We ran rVV10 on substitutional P on the S site (site 6 of 6) in TaSn4S6Se4 (P3m1) (sublattice concentration 1/18) and found that its substitution energy E_sub is 1.84 eV.

When substitutional Cu on the Rh site in Mg-Rh-Au compound Mg2RhAu (Fm-3m) (sublattice concentration 1/8) is calculated with HSE06, the substitution energy E_sub is 1.10 eV.